First-principles data

Si in Fd-3m, #227, Mo_i at the core of the undissociated screw dislocation, Burgers vector 1/2⟨110⟩, line along ⟨110⟩, core structure: glide set, reconstructed with a double period, one defect per 15.4 Å of line by DFT (r2SCAN) (remark: not checked against measurements) -> bulk defect level (+1/0) above Ev 0.08 eV